Relaxed structures from a DFT study of interstitial H near the interface of amorphous HfO2 on monolayer WS2

They can include metastable forms and reference structures, such as a clean host or a free molecule. Learned potentials proposed many of the starting structures, and made any amorphous part.

A periodic cell (H9Hf46O96S32W16, charge -1), relaxed in r2SCAN+rVV10:
199
Lattice="12.6808 0 0 0 10.9819 0 0 0 19.6542" pbc="T T T"
H 2.473 2.013 0.379
S 1.494 1.444 1.279
S 4.524 1.371 1.505
S 7.681 1.358 1.505
S 2.936 4.121 1.517
S 6.093 4.108 1.503
S 9.282 4.078 1.519
S 12.427 4.093 1.494
S 10.856 6.843 1.484
S 1.342 6.859 1.505
S 4.488 6.875 1.536
S 7.669 6.854 1.495
S 2.922 9.596 1.498
S 6.089 9.613 1.534
S 9.273 9.618 1.538
S 12.447 9.65 1.523
S 10.9 1.332 1.573
W 2.891 0.48 3.025
W 1.352 3.152 3.029
W 6.094 0.454 3.091
W 9.248 0.457 3.099
W 4.513 3.196 3.073
W 7.672 3.191 3.068
W 10.86 3.176 3.098
W 2.92 5.941 3.088
W 6.09 5.94 3.069
W 9.258 5.933 3.05
W 12.444 5.927 3.057
W 1.324 8.683 3.072
W 4.504 8.699 3.086
W 7.666 8.676 3.072
W 10.868 8.662 3.062
W 12.418 0.411 3.203
S 1.341 1.361 4.636
S 4.479 1.359 4.63
S 2.916 4.095 4.635
S 6.094 4.115 4.634
S 9.258 4.115 4.632
S 12.458 4.106 4.624
S 1.335 6.847 4.638
S 7.68 6.847 4.624
S 10.839 6.824 4.606
S 4.51 6.859 4.641
S 2.908 9.616 4.626
S 9.267 9.561 4.604
S 7.657 1.377 4.657
S 10.803 1.363 4.694
S 12.435 9.529 4.662
S 6.093 9.599 4.657
H 8.981 10.112 6.691
H 11.295 7.445 6.917
H 8.97 3.414 7.165
O 2.486 2.068 7.276
O 11.886 10.681 7.311
O 12.03 2.591 7.38
H 6.267 5.439 7.43
O 12.13 7.52 7.397
O 9.128 10.774 7.379
Hf 10.692 1.208 7.541
O 1.57 4.772 7.642
O 6.677 6.309 7.577
O 3.625 6.623 7.657
O 5.309 3.881 7.81
O 4.29 9.795 7.846
O 8.903 2.831 7.943
O 1.889 9.781 7.999
Hf 3.081 0.528 8.34
O 5.151 1.099 8.286
Hf 3.573 4.729 8.286
Hf 1.019 2.863 8.37
O 10.994 4.991 8.376
Hf 12.635 9.295 8.431
O 7.542 8.972 8.505
Hf 0.084 5.83 8.588
Hf 6.571 2.6 8.675
Hf 3.239 8.222 8.662
Hf 5.96 10.21 8.869
O 1.284 7.511 9.097
O 7.478 0.682 9.272
O 1.024 1.12 9.326
Hf 7.179 7.037 9.284
O 9.094 6.439 9.447
O 10.686 8.854 9.443
Hf 9.079 10.063 9.423
O 10.427 0.738 9.453
O 2.966 3.211 9.617
O 7.446 4.425 9.586
Hf 9.581 4.406 9.633
O 5.277 8.087 9.604
O 0.581 4.269 9.94
O 3.682 5.569 10.175
O 3.153 0.192 10.346
O 0.429 9.707 10.389
O 5.93 2.549 10.543
O 12.162 6.553 10.47
O 11.101 3.202 10.605
O 3.042 8.301 10.797
O 5.773 10.574 10.806
O 8.419 8.543 10.878
O 8.537 2.665 11.027
Hf 10.189 7.361 10.967
O 6.484 6.237 11.13
Hf 1.151 0.533 11.217
Hf 0.862 7.936 11.205
Hf 10.289 1.575 11.335
Hf 4.6 6.974 11.33
O 8.854 10.934 11.339
Hf 7.083 1.076 11.449
O 10.229 5.346 11.409
Hf 2.914 4.018 11.462
Hf 6.824 4.173 11.58
Hf 12.174 4.686 11.66
Hf 4.019 10.191 11.881
O 1.492 5.464 11.991
O 1.772 2.318 12.118
O 12.023 0.772 12.222
O 11.618 8.271 12.158
O 4.861 4.274 12.299
O 5.227 8.611 12.516
O 2.06 10.257 12.521
Hf 8.24 9.306 12.788
O 9.263 7.404 13.018
O 4.526 0.637 13.076
O 6.841 2.45 13.063
O 8.181 4.693 13.057
O 1.496 7.904 13.066
O 3.742 6.569 13.17
O 7.121 10.891 13.211
O 9.789 1.712 13.319
O 12.291 3.598 13.395
O 9.936 9.844 13.547
O 2.769 4.048 13.706
O 12.178 6.171 13.681
Hf 1.778 6.094 14.02
Hf 11.042 7.956 14.092
Hf 11.162 0.379 14.165
Hf 1.316 2.615 14.166
O 6.013 5.972 14.214
Hf 8.523 3.034 14.308
Hf 8.046 6.302 14.42
Hf 5.018 7.767 14.367
O 7.178 8.331 14.426
Hf 1.596 9.469 14.414
Hf 5.886 0.906 14.479
Hf 4.629 4.489 14.47
O 12.238 9.605 14.579
O 1.705 0.564 14.692
O 3.549 9.114 14.867
O 4.775 2.522 15.155
Hf 11.553 4.799 15.2
O 9.986 6.186 15.162
O 12.43 1.782 15.37
O 0.932 4.586 15.351
O 1.356 7.553 15.411
O 10.175 3.288 15.485
O 7.804 4.546 15.534
O 3.433 5.854 15.499
O 7.513 1.809 15.566
O 5.699 10.309 15.69
O 10.168 0.558 15.835
O 9.911 8.726 15.902
O 2.256 2.618 16.133
O 11.975 6.573 16.438
O 5.237 7.81 16.396
O 7.848 6.944 16.502
O 5.287 4.526 16.611
Hf 7.076 8.904 16.628
Hf 1.272 0.745 16.739
O 1.634 9.695 16.67
Hf 3.892 9.534 16.878
Hf 11.21 2.112 17.066
Hf 4.224 2.487 17.123
Hf 10.158 7.131 17.142
O 11.818 4.112 17.184
O 8.068 10.543 17.179
O 3.334 0.555 17.317
Hf 1.22 4.013 17.32
Hf 0.817 7.755 17.28
O 12.061 0.146 17.425
Hf 7.2 5.085 17.358
Hf 10.247 10.202 17.385
Hf 7.736 1.571 17.538
Hf 3.805 6.021 17.473
O 3.057 7.939 17.826
O 5.789 1.593 17.936
O 1.621 5.952 17.869
O 0.538 2.238 18.031
O 11.587 8.489 17.955
O 3.246 4.037 18.058
O 9.737 1.289 18.215
O 7.829 3.451 18.163
O 5.642 9.457 18.166
O 9.161 5.674 18.252
O 8.932 8.528 18.276
O 5.672 6.091 18.532
H 5.833 10.311 18.582
H 9.532 4.912 18.714
H 5.831 6.811 19.155
H 8.822 8.401 19.225

A periodic cell (H9Hf46O96S32W16, charge -1), relaxed in r2SCAN+rVV10:
199
Lattice="12.6808 0 0 0 10.9819 0 0 0 19.6542" pbc="T T T"
H 10.523 4.508 0.403
S 9.468 4.017 1.318
S 10.891 1.219 1.548
S 12.518 3.967 1.524
S 1.407 6.721 1.533
S 7.69 6.715 1.507
S 10.916 6.72 1.48
S 9.305 9.492 1.548
S 12.502 9.478 1.514
S 1.389 1.231 1.558
S 4.538 1.23 1.584
S 7.696 1.268 1.554
S 6.153 3.944 1.573
S 2.975 3.962 1.584
S 4.532 6.722 1.587
S 2.979 9.477 1.555
S 6.126 9.473 1.567
W 9.316 5.758 3.006
W 2.953 0.31 3.14
W 6.127 0.306 3.139
W 9.269 0.333 3.106
W 12.482 0.305 3.106
W 1.387 3.051 3.142
W 10.876 3.097 3.055
W 2.961 5.799 3.134
W 6.137 5.782 3.112
W 12.489 5.806 3.071
W 1.386 8.546 3.097
W 7.717 8.536 3.091
W 10.912 8.545 3.063
W 4.551 8.553 3.134
W 4.548 3.055 3.154
W 7.709 3.052 3.19
S 10.863 1.245 4.649
S 12.453 3.995 4.649
S 7.752 6.697 4.628
S 10.862 6.696 4.595
S 9.317 9.438 4.615
S 12.475 9.445 4.64
S 1.348 1.211 4.688
S 4.54 1.216 4.708
S 7.701 1.215 4.712
S 2.964 3.98 4.716
S 6.13 3.982 4.712
S 9.322 3.998 4.653
S 1.365 6.721 4.672
S 4.565 6.711 4.683
S 2.953 9.45 4.69
S 6.151 9.442 4.694
H 8.979 10.108 6.682
H 11.276 7.461 6.919
H 8.974 3.433 7.152
O 2.458 2.082 7.253
O 11.889 10.694 7.292
O 12.016 2.606 7.377
H 6.251 5.472 7.417
O 12.118 7.543 7.385
O 9.13 10.776 7.363
Hf 10.688 1.213 7.521
O 1.556 4.794 7.628
O 6.651 6.345 7.571
O 3.603 6.659 7.642
O 5.293 3.914 7.809
O 4.28 9.826 7.837
O 8.892 2.855 7.933
O 1.881 9.809 7.995
Hf 3.071 0.557 8.332
O 5.139 1.131 8.277
Hf 3.559 4.765 8.273
Hf 1.005 2.887 8.361
O 10.99 5.013 8.371
Hf 12.628 9.315 8.428
O 7.528 8.999 8.496
Hf 0.075 5.857 8.578
Hf 6.562 2.631 8.66
Hf 3.229 8.252 8.659
Hf 5.95 10.242 8.858
O 1.272 7.539 9.087
O 7.47 0.71 9.254
O 1.016 1.147 9.319
Hf 7.165 7.067 9.276
O 10.423 0.759 9.435
O 9.082 6.464 9.434
O 10.676 8.878 9.431
Hf 9.067 10.087 9.411
O 2.959 3.237 9.597
Hf 9.569 4.429 9.621
O 7.433 4.457 9.574
O 5.261 8.116 9.599
O 0.587 4.297 9.939
O 3.659 5.606 10.159
O 3.143 0.22 10.337
O 0.422 9.731 10.385
O 5.921 2.579 10.53
O 12.147 6.579 10.457
O 11.097 3.229 10.592
O 3.028 8.328 10.796
O 5.766 10.605 10.795
O 8.408 8.572 10.865
O 8.531 2.695 11.008
Hf 10.176 7.386 10.954
O 6.472 6.269 11.12
Hf 1.141 0.56 11.21
Hf 0.851 7.956 11.2
Hf 10.281 1.603 11.317
Hf 4.586 6.997 11.328
O 8.844 10.965 11.323
Hf 7.075 1.109 11.435
Hf 2.886 4.053 11.441
O 10.217 5.371 11.398
Hf 6.807 4.206 11.566
Hf 12.161 4.717 11.649
Hf 4.011 10.221 11.87
O 1.478 5.513 11.978
O 1.757 2.352 12.107
O 11.606 8.3 12.143
O 12.013 0.803 12.21
O 4.84 4.323 12.276
O 5.218 8.641 12.502
O 2.056 10.295 12.518
Hf 8.231 9.342 12.774
O 6.829 2.487 13.046
O 8.165 4.729 13.041
O 9.252 7.44 13.004
O 4.518 0.669 13.062
O 1.481 7.944 13.061
O 3.729 6.61 13.174
O 7.115 10.929 13.199
O 9.78 1.749 13.302
O 12.281 3.634 13.385
O 9.928 9.882 13.53
O 2.752 4.087 13.688
O 12.168 6.206 13.671
Hf 1.763 6.131 14.014
Hf 11.033 7.994 14.076
Hf 11.151 0.418 14.152
Hf 1.305 2.653 14.158
O 5.997 6.013 14.203
Hf 8.511 3.071 14.293
Hf 8.032 6.34 14.405
Hf 5.012 7.813 14.359
O 7.167 8.371 14.412
Hf 1.586 9.509 14.406
Hf 5.875 0.943 14.465
Hf 4.611 4.532 14.456
O 12.227 9.643 14.567
O 1.695 0.603 14.686
O 3.538 9.153 14.86
O 4.762 2.563 15.135
O 9.975 6.227 15.146
Hf 11.541 4.837 15.189
O 0.919 4.622 15.342
O 12.419 1.821 15.362
O 1.348 7.592 15.404
O 10.162 3.327 15.472
O 7.787 4.584 15.514
O 3.41 5.879 15.5
O 7.5 1.847 15.552
O 5.688 10.345 15.677
O 10.156 0.6 15.822
O 9.9 8.771 15.883
O 2.246 2.66 16.124
O 11.964 6.613 16.424
O 5.224 7.851 16.391
O 7.828 6.986 16.481
O 5.268 4.56 16.599
Hf 7.061 8.943 16.623
Hf 1.263 0.785 16.735
O 1.622 9.734 16.666
Hf 3.879 9.573 16.872
Hf 11.198 2.151 17.056
Hf 4.216 2.534 17.106
Hf 10.148 7.179 17.118
O 11.805 4.15 17.172
O 8.059 10.584 17.161
O 3.326 0.596 17.307
Hf 1.208 4.049 17.314
Hf 7.189 5.122 17.341
Hf 0.805 7.793 17.27
O 12.049 0.185 17.416
Hf 10.233 10.244 17.369
Hf 7.722 1.608 17.526
Hf 3.79 6.054 17.471
O 3.044 7.976 17.822
O 5.776 1.638 17.925
O 1.605 5.989 17.863
O 11.573 8.53 17.945
O 0.527 2.276 18.026
O 7.829 3.489 18.135
O 3.23 4.068 18.063
O 9.726 1.328 18.205
O 9.15 5.709 18.197
O 5.628 9.509 18.161
O 8.911 8.566 18.255
O 5.663 6.115 18.522
H 9.584 4.945 18.597
H 5.815 10.367 18.572
H 5.826 6.797 19.184
H 8.813 8.465 19.209

A periodic cell (H9Hf46O96S32W16, charge -1), relaxed in r2SCAN+rVV10:
199
Lattice="12.6808 0 0 0 10.9819 0 0 0 19.6542" pbc="T T T"
H 11.887 1.849 0.376
S 10.94 1.31 1.294
S 1.288 1.228 1.53
S 4.429 1.224 1.549
S 2.846 3.969 1.545
S 6.006 3.956 1.529
S 9.176 3.953 1.511
S 12.38 3.983 1.505
S 1.266 6.728 1.518
S 4.405 6.732 1.55
S 7.594 6.727 1.516
S 10.77 6.725 1.503
S 2.855 9.481 1.535
S 12.358 9.466 1.504
S 7.624 1.195 1.56
S 6.007 9.469 1.577
S 9.176 9.53 1.589
W 12.326 0.337 3.046
W 10.788 3.01 3.031
W 2.845 0.313 3.119
W 5.999 0.315 3.132
W 7.589 3.034 3.092
W 1.262 3.058 3.097
W 4.425 3.056 3.11
W 2.836 5.802 3.1
W 6.012 5.799 3.082
W 9.185 5.798 3.062
W 12.358 5.813 3.074
W 7.584 8.53 3.115
W 10.769 8.549 3.076
W 1.262 8.554 3.079
W 4.419 8.552 3.119
W 9.14 0.314 3.225
S 1.217 1.216 4.644
S 9.194 3.965 4.625
S 12.333 3.977 4.622
S 7.603 6.687 4.643
S 10.759 6.708 4.623
S 12.353 9.467 4.616
S 4.412 1.233 4.69
S 10.763 1.241 4.661
S 7.546 1.252 4.722
S 2.841 3.979 4.673
S 6.021 3.98 4.65
S 1.251 6.724 4.65
S 4.432 6.706 4.657
S 9.178 9.403 4.668
S 2.825 9.457 4.674
S 6.007 9.451 4.692
H 8.991 10.129 6.69
H 11.317 7.471 6.921
H 8.992 3.432 7.149
O 2.483 2.069 7.238
O 11.938 10.708 7.301
O 12.051 2.627 7.391
H 6.289 5.474 7.438
O 12.16 7.549 7.388
O 9.171 10.791 7.372
Hf 10.734 1.224 7.522
O 1.603 4.801 7.631
O 6.678 6.353 7.591
O 3.645 6.671 7.649
O 5.334 3.922 7.806
O 4.319 9.831 7.841
O 8.926 2.865 7.939
O 1.921 9.812 8.004
Hf 3.109 0.561 8.331
O 5.176 1.139 8.28
Hf 3.605 4.779 8.28
Hf 1.051 2.892 8.357
O 11.03 5.026 8.373
Hf 12.666 9.32 8.432
O 7.566 9.012 8.5
Hf 0.119 5.862 8.582
Hf 6.601 2.638 8.665
Hf 3.27 8.261 8.669
Hf 5.987 10.252 8.864
O 1.314 7.543 9.095
O 7.507 0.72 9.261
O 1.061 1.156 9.324
Hf 7.206 7.083 9.288
O 10.46 0.767 9.44
O 9.121 6.471 9.438
O 10.716 8.885 9.435
Hf 9.109 10.098 9.414
O 3.004 3.243 9.592
Hf 9.608 4.438 9.62
O 7.472 4.462 9.58
O 5.301 8.128 9.611
O 0.631 4.303 9.942
O 3.703 5.613 10.165
O 3.186 0.22 10.339
O 0.463 9.735 10.389
O 5.961 2.587 10.536
O 12.188 6.584 10.46
O 11.137 3.238 10.591
O 3.07 8.33 10.807
O 5.807 10.614 10.802
O 8.448 8.577 10.869
O 8.571 2.703 11.014
Hf 10.217 7.392 10.959
O 6.516 6.278 11.129
Hf 1.184 0.562 11.211
Hf 0.892 7.96 11.205
Hf 10.321 1.611 11.317
Hf 4.629 7.001 11.338
O 8.885 10.971 11.328
Hf 7.117 1.116 11.439
Hf 2.926 4.057 11.44
O 10.256 5.377 11.402
Hf 6.85 4.213 11.571
Hf 12.202 4.721 11.65
Hf 4.053 10.223 11.874
O 1.521 5.52 11.982
O 1.804 2.354 12.106
O 11.647 8.303 12.148
O 12.054 0.81 12.208
O 4.882 4.336 12.278
O 5.266 8.648 12.509
O 2.097 10.297 12.521
Hf 8.271 9.345 12.778
O 9.293 7.442 13.011
O 4.558 0.669 13.071
O 6.87 2.493 13.051
O 8.206 4.736 13.051
O 1.524 7.947 13.067
O 3.776 6.618 13.188
O 7.157 10.935 13.204
O 9.821 1.755 13.304
O 12.327 3.639 13.384
O 9.968 9.883 13.535
O 2.796 4.093 13.686
O 12.21 6.214 13.681
Hf 1.807 6.135 14.018
Hf 11.194 0.42 14.146
Hf 11.072 7.998 14.084
Hf 1.351 2.656 14.155
O 6.044 6.019 14.217
Hf 8.553 3.076 14.297
Hf 8.08 6.343 14.418
Hf 5.063 7.823 14.367
O 7.217 8.374 14.425
Hf 1.628 9.511 14.411
Hf 5.917 0.946 14.469
Hf 4.654 4.541 14.46
O 12.27 9.649 14.568
O 1.744 0.605 14.686
O 3.58 9.152 14.867
O 4.811 2.572 15.137
Hf 11.586 4.843 15.197
O 10.021 6.232 15.159
O 0.963 4.625 15.342
O 12.466 1.818 15.355
O 1.383 7.593 15.41
O 10.21 3.33 15.471
O 7.84 4.588 15.531
O 3.448 5.875 15.51
O 7.545 1.852 15.556
O 5.733 10.342 15.676
O 10.203 0.597 15.818
O 9.954 8.765 15.892
O 2.297 2.665 16.117
O 5.271 7.852 16.399
O 12.008 6.602 16.451
O 7.885 6.991 16.503
O 5.316 4.568 16.608
Hf 7.108 8.948 16.631
Hf 1.311 0.787 16.732
O 1.664 9.736 16.669
Hf 3.923 9.575 16.876
Hf 11.244 2.155 17.044
Hf 4.261 2.536 17.107
Hf 10.191 7.172 17.143
O 11.856 4.144 17.176
O 8.105 10.588 17.17
O 3.369 0.598 17.305
Hf 1.26 4.053 17.31
Hf 0.851 7.792 17.279
O 12.092 0.195 17.427
Hf 7.231 5.128 17.355
Hf 10.282 10.242 17.363
Hf 7.762 1.615 17.528
Hf 3.836 6.057 17.479
O 3.089 7.98 17.825
O 5.814 1.626 17.921
O 1.657 5.989 17.871
O 11.623 8.533 17.947
O 0.59 2.278 18.019
O 3.28 4.067 18.067
O 9.766 1.353 18.19
O 7.838 3.491 18.163
O 9.2 5.699 18.238
O 5.675 9.517 18.163
O 8.976 8.576 18.272
O 5.706 6.129 18.535
H 5.859 10.379 18.568
H 9.566 4.941 18.709
H 5.876 6.834 19.169
H 8.89 8.538 19.235

A periodic cell (H9Hf46O96S32W16, net moment 1 μB), relaxed in r2SCAN+rVV10:
199
Lattice="12.6808 0 0 0 10.9819 0 0 0 19.6542" pbc="T T T"
S 1.356 1.415 1.525
S 4.503 1.422 1.541
S 7.634 1.44 1.461
S 9.284 4.137 1.526
S 12.451 4.136 1.53
S 6.09 4.158 1.523
S 1.364 6.89 1.513
S 4.504 6.925 1.544
S 7.684 6.912 1.496
S 10.869 6.875 1.478
S 12.49 9.643 1.483
S 2.957 9.664 1.52
S 6.104 9.676 1.543
S 9.303 9.687 1.526
S 10.85 1.4 1.59
S 2.926 4.152 1.556
W 10.927 8.7 3.037
W 2.921 0.504 3.103
W 6.113 0.529 3.1
W 12.489 0.452 3.084
W 9.143 0.558 3.092
W 1.344 3.232 3.116
W 4.516 3.248 3.106
W 7.675 3.232 3.08
W 10.861 3.255 3.113
W 2.938 5.988 3.102
W 6.107 6 3.076
W 9.269 5.989 3.056
W 12.447 5.98 3.072
W 1.37 8.724 3.067
W 7.692 8.737 3.064
W 4.528 8.751 3.099
S 10.827 1.376 4.643
S 6.111 4.179 4.646
S 1.353 6.901 4.648
S 7.7 6.918 4.627
S 10.849 6.894 4.612
S 9.31 9.633 4.573
S 12.476 9.608 4.619
S 1.328 1.393 4.665
S 4.511 1.416 4.669
S 7.638 1.456 4.718
S 2.942 4.163 4.679
S 9.261 4.174 4.65
S 12.443 4.173 4.666
S 4.537 6.913 4.651
S 2.937 9.642 4.657
S 6.126 9.656 4.66
H 8.992 10.095 6.673
H 11.317 7.401 6.918
O 2.458 1.993 7.241
H 8.989 3.381 7.156
O 11.895 10.64 7.305
O 12.044 2.56 7.367
H 6.282 5.405 7.404
O 12.153 7.478 7.397
O 9.136 10.749 7.37
Hf 10.707 1.175 7.524
O 1.569 4.731 7.628
O 6.671 6.282 7.56
O 3.617 6.607 7.594
O 5.315 3.851 7.768
O 4.291 9.748 7.849
O 8.926 2.805 7.939
O 1.897 9.73 8.005
Hf 3.582 4.717 8.226
Hf 3.079 0.477 8.33
O 5.146 1.062 8.267
Hf 1.032 2.818 8.355
O 11.034 4.939 8.399
Hf 12.642 9.259 8.434
O 7.54 8.949 8.489
Hf 6.566 2.569 8.642
Hf 0.107 5.8 8.585
Hf 3.255 8.165 8.671
Hf 5.961 10.185 8.855
O 1.3 7.467 9.109
O 7.479 0.659 9.259
O 1.019 1.087 9.328
Hf 7.178 7.021 9.261
O 10.436 0.714 9.444
O 9.094 6.395 9.426
O 10.683 8.82 9.427
Hf 9.084 10.038 9.405
O 3.002 3.175 9.553
O 7.444 4.382 9.562
Hf 9.58 4.365 9.623
O 5.268 8.033 9.606
O 0.677 4.235 9.99
O 3.632 5.58 10.104
O 3.139 0.144 10.335
O 0.429 9.661 10.393
O 5.929 2.523 10.518
O 12.149 6.52 10.456
O 11.129 3.171 10.598
O 3.049 8.252 10.831
O 5.769 10.551 10.791
Hf 10.179 7.328 10.943
O 8.416 8.515 10.857
O 8.552 2.642 11.021
O 6.505 6.211 11.105
Hf 1.138 0.485 11.216
Hf 0.87 7.88 11.209
Hf 10.296 1.548 11.323
Hf 4.604 6.879 11.345
O 8.859 10.905 11.326
Hf 7.086 1.054 11.419
Hf 2.813 4.018 11.364
O 10.219 5.311 11.404
Hf 6.804 4.153 11.542
Hf 12.163 4.671 11.649
Hf 4.011 10.118 11.843
O 1.475 5.525 11.974
O 1.748 2.296 12.087
O 11.602 8.248 12.143
O 4.816 4.365 12.208
O 12.01 0.735 12.255
O 5.261 8.56 12.484
O 2.062 10.236 12.526
Hf 8.221 9.282 12.763
O 6.801 2.438 13.034
O 8.157 4.671 13.038
O 9.253 7.384 13.004
O 4.486 0.558 13.072
O 1.469 7.902 13.082
O 3.735 6.577 13.217
O 7.11 10.877 13.187
O 9.764 1.679 13.314
O 12.29 3.584 13.381
O 2.744 4.041 13.641
O 9.905 9.825 13.567
O 12.167 6.156 13.665
Hf 1.774 6.085 14.016
Hf 1.319 2.6 14.131
Hf 11.042 7.94 14.064
Hf 11.114 0.357 14.172
O 6.006 5.968 14.203
Hf 8.497 3.016 14.276
Hf 5.846 0.879 14.434
Hf 4.604 4.496 14.409
Hf 8.04 6.28 14.401
Hf 5.041 7.784 14.355
O 7.194 8.321 14.431
Hf 1.594 9.459 14.415
O 12.223 9.596 14.588
O 1.703 0.552 14.694
O 3.557 9.111 14.872
O 4.751 2.527 15.089
O 9.982 6.172 15.149
Hf 11.549 4.789 15.163
O 12.422 1.763 15.346
O 0.925 4.567 15.33
O 10.173 3.274 15.445
O 1.368 7.536 15.415
O 7.477 1.783 15.531
O 7.806 4.524 15.516
O 3.401 5.773 15.517
O 5.732 10.303 15.705
O 10.141 0.586 15.903
O 9.913 8.699 15.905
O 2.252 2.611 16.109
O 11.979 6.546 16.432
O 5.253 7.795 16.384
O 7.852 6.91 16.502
O 5.292 4.487 16.6
Hf 7.097 8.881 16.635
Hf 1.297 0.722 16.734
O 1.64 9.677 16.677
Hf 3.909 9.518 16.88
Hf 11.259 2.116 16.989
Hf 4.201 2.512 17.06
Hf 10.155 7.068 17.13
O 11.811 4.096 17.153
O 8.115 10.519 17.243
O 3.34 0.546 17.291
Hf 1.222 4.013 17.297
Hf 7.208 5.038 17.343
Hf 0.832 7.73 17.277
O 12.061 0.132 17.432
Hf 10.297 10.097 17.361
Hf 7.629 1.521 17.484
Hf 3.814 5.995 17.47
O 3.068 7.915 17.812
O 5.745 1.592 17.898
O 1.622 5.933 17.878
O 11.596 8.46 17.941
O 0.525 2.232 17.993
O 7.883 3.379 18.1
O 3.235 4.013 18.056
O 9.163 5.626 18.248
O 5.666 9.378 18.175
O 9.748 1.282 18.331
O 8.965 8.473 18.278
O 5.685 6.048 18.523
H 9.532 4.872 18.724
H 5.867 10.144 18.728
H 5.852 6.773 19.139
H 8.863 8.365 19.231
H 9.916 1.458 19.276
